Pt5Ag3 (space group Amm2) by HSE06 hybrid DFT => calculated band gap 0.00 eV
Ca3HfTiO7 (space group I4mm), P = 4 GPa by DD-PBE0 => calculated band gap 3.63 eV
Ag2InSn (space group P21/m) by r2SCAN meta-GGA => calculated band gap 0.00 eV
MgCd3Te4 (space group I-42m), +0.75% biaxial strain in the (110) plane by r2SCAN meta-GGA => calculated band gap 1.54 eV
CoNi3 (space group P4/nmm) by r2SCAN meta-GGA => calculated band gap 0.00 eV
Hf2NbAl (space group Cmcm) by HSE06 hybrid DFT => calculated band gap 0.00 eV
PbGe3Te4 (space group R3m), P = 2 GPa by PBEsol0 => calculated band gap 1.61 eV
Au3Ni5 (space group I-4m2), spin polarisation off by r2SCAN+rVV10 => calculated band gap 0.00 eV